{"compound": "Ta3W2Nb4", "space_group": "P-3m1", "method": "PET-OMat-S (machine-learned potential)", "remark": "without LO-TO splitting", "highest zone-center phonon [cm-1]": 197}
{"compound": "Sn3In8", "space_group": "C2/m", "method": "PET-OMAD-S (machine-learned potential)", "volume [Å³/atom]": 25.9}
{"compound": "In4Ir", "space_group": "Im-3m", "method": "hybrid DFT (HSE06)", "remark": "without LO-TO splitting", "highest zone-center phonon [cm-1]": 217}
{"compound": "ordered InAs0.875Sb0.125", "space_group": "P-4m2", "method": "HSE12", "volume [Å³/atom]": 29.0}
{"compound": "PoPBr", "space_group": "P3m1", "method": "vdW-DF-cx", "remark": "doubtful: the gap is so narrow that the bands may be crossed or inverted", "calculated band gap [eV]": 0.06}
{"compound": "ordered W0.25Mo0.75Se2", "space_group": "P-6m2", "system": "-2% equibiaxial strain in (0001)", "method": "rev-vdW-DF2", "calculated smallest direct gap [eV]": 1.523}
{"compound": "N", "space_group": "Immm", "system": "at 1.5 GPa", "method": "HSE06+BSE", "median energy of the optical transitions [eV]": 12.21}
{"compound": "PtMo3S7Te", "space_group": "Pm", "system": "+2.4% [100] uniaxial strain, lateral dimensions fixed", "method": "rev-vdW-DF2", "remark": "doubtful: the average over energy may be far from the value at the Fermi level itself, and can even change the other way", "density of states within about 0.4 eV of the Fermi level [states/eV per atom]": 0.176}